Computed values

Crystal	Symmetry	Theory	Computed energy gap [eV]
LaAgPF	P4/nmm, No. 129	HSE06 hybrid DFT	0.41
LiTl₃Cr₂Cl₉	P3̄m1, No. 164	HSE06 hybrid DFT	0.57